DFT results

hexagonal La2O3 (P-3m1), N on O's site next to Y on La's site, charge 0, spin 1/2, on the O site with 6 La at a mean 2.73 Å, about Cs symmetry / DFT-HSE06 / total spin population on the La atoms: 0.04 electrons / total spin population on the N atoms: 0.90 electrons / total spin population on the O atoms: 0.07 electrons / total spin population on the Y atoms: 0.00 electrons